At the r2SCAN meta-GGA level, Zr$_2$PdAs$_3$ (P-4m2) shows a cell volume per atom of 18.9 A^3/atom.